Crystal & Space group & Case & Functional & Remark & Result \\
\hline
TiNF$_{2}$(a) → TiF$_{2}$(a) + N(a) step on the TiN(100) slab with a terminating layer of N and Ti atoms & - & - & harmonic transition-state theory on optB88-vdW//rev-vdW-DF2 & the same calculation in rev-vdW-DF2 missed its lab check on barriers & log10(k$_{f}$/s⁻¹) at 200 °C -17.0; log10(k$_{f}$/s⁻¹) at 300 °C -11.7; log10(k$_{f}$/s⁻¹) at 400 °C -8.0; log10 of the reverse reaction rate per site in s⁻¹ at unit coverages and 300 °C 10.8 \\
Rh & Fm-3m & Rh migration by the vacancy mechanism, path: a nearest-neighbour hop & PBEsol & this method missed its lab check & volume of migration, defined as +∂E$_{m}$/∂p 2.8 Å^3; dE_m/dε for in-plane biaxial strain, (111) plane (ε > 0 in tension, min. over orientations) -89 meV/%; strain derivative of the migration barrier for biaxial strain in the (111) plane (tensile positive), maximum over orientations -64 meV/%; minimum strain derivative of the migration barrier over orientations, uniaxial stress along [100] (tensile strain positive) -137 meV/%; maximum strain derivative of the migration barrier over orientations, uniaxial stress along [100] (tensile strain positive) 38 meV/% \\
Al_Mo in MoSi$_{2}$(112) (tetragonal, Si-terminated, site depth 1.1 Å) & - & - & BEEF-vdW on rescaled rev-vdW-DF2 geometries & the same calculation in rev-vdW-DF2 missed its lab check on pure metals & substitutional formation energy E$_{form}$ (Al supplied by solid aluminum, Mo removed to solid molybdenum) 2.57 eV; impurity segregation energy, E(this site) − E(same site type 5.0 Å deep) -0.29 eV \\
amorphous HfO$_{2}$ with 6.7 OH/nm² & - & tetrakis(dimethylamido)hafnium adsorbed on a full inhibitor layer of (diethylamino)trimethylsilane (bound by SiMe3(NEt2) + H* → SiC3H9* + C4H11N; 2.5 per nm²), less one molecule per cell,, A = 1.19 nm² per cell & transition-state theory on r²SCAN+rVV10 & not checked against measurements; one patch of a glass that a learned potential made; with estimated vibrations & activation energy for molecular desorption from the Arrhenius equation at 250 °C 0.93 eV; log₁₀ of the Arrhenius prefactor for desorption of the intact molecule, in s⁻¹, at 250 °C 19.1; log10 of the molecular desorption rate constant in s⁻¹ at 150 °C 8.0; log10 of the molecular desorption rate constant in s⁻¹ at 250 °C 10.2; log10 of the molecular desorption rate constant in s⁻¹ at 350 °C 11.6 \\
SiClI2 adsorbed on Si-terminated tetragonal WSi2(112) & - & - & r²SCAN+rVV10//rev-vdW-DF2 & the same calculation in rev-vdW-DF2 missed its lab check & formation energy relative to HCl(g), SiH$_{4}$(g), HI(g) and H$_{2}$(g) -3.73 eV \\
amorphous multicomponent oxide with In, Ga and Zn cations in a mole ratio of 1:3:6 & - & O atom (neighbours Ga at 1.80 Å (which has 4 O), Zn at 1.93 Å (4 O), Zn at 1.99 Å (4 O); 3.05 Å from the defect) at interstitial H (charge -1; as H on metal; nearest metals Ga at 1.6 Å, Zn at 2.0 Å, Zn at 2.1 Å, Zn at 3.2 Å and Zn at 3.3 Å) & r²SCAN ΔSCF & not checked against measurements; a learned potential made the glass; usually not the lowest form at this charge; without the cell's charged background, about 0.2 eV higher per unit of positive charge & O 1s chemical shift in binding energy, referenced to the average of all O sites in the defect-free film -0.46 eV \\
F-43m InP with [C_P] = 1.2×10²¹ cm⁻³ (6.25% of P sites) & - & periodic dopant array, charge state q = 0, cell fixed to the undoped r2SCAN+rVV10 lattice, no SOC & HSE06 on r²SCAN geometries & this method missed its lab check & rigid-band blue shift of the absorption edge of the undoped host at the same hole density 0.536 eV; optical m* (undoped host, RBA, same hole density p) 0.522 m_e; unscreened ħω_p (undoped host, rigid bands, same hole concentration) 1.80 eV \\
Si(001) with an overlayer of SiO$_{2}$ (model 3) & - & Si atom (bonded to 4 Si at 2.35 to 2.36 Å; 8.8 Å into the Si from the interface) in a stack & HSE06 ΔSCF & atoms' shifts narrowly missed their lab check; one small model of the interface; the frozen core made Si's shifts 12% too large in test molecules & Si 2p XPS peak shift towards higher binding energy from the average position inside the elemental silicon -0.01 eV \\
Ni2Si & Pnma & (001) surface, outer planes as cut: Ni/Ni/Si/Ni at depths of 0.0/0.9/1.2/1.9 Å, axes: 5.0 × 3.7 × 7.0 Å & r²SCAN+rVV10//rev-vdW-DF2 & not checked against measurements & specific surface energy (at mid-range chemical potentials) 3.14 J m⁻² \\
reaction C2H4* → 2 CH2* on Si-terminated C54-TiSi2(111) & - & - & harmonic transition-state theory on r²SCAN+rVV10//rev-vdW-DF2 & the same calculation in rev-vdW-DF2 missed its lab check on barriers & log10(k$_{f}$/s⁻¹) at 200 °C -0.4; log10(k$_{f}$/s⁻¹) at 300 °C 2.1; log10(k$_{f}$/s⁻¹) at 400 °C 3.8; log10 of the reverse reaction rate per site in s⁻¹ at unit coverages and 300 °C 4.0; log10 of the reactive sticking probability at 300 °C -6.6 \\
BuPO3H2 adsorbed on hydroxylated monoclinic ZrO2(-111), with 4.5 bridging OH per nm² & - & coverage 0.75 per nm², reacted: split into C4H10PO3 (on Zr) and H (on O), 1 O-H bond opened & ωB97M-V//r²SCAN+rVV10 & not checked against measurements; other products may be lower & adsorption energy of the reacted state relative to the gas-phase molecule (negative if exothermic) -2.97 eV \\
(11$\bar{2}$7) twin boundary in WC-type TaN & - & - & PBEsol & not checked against measurements & interfacial energy of the grain boundary 2.859 J m⁻² \\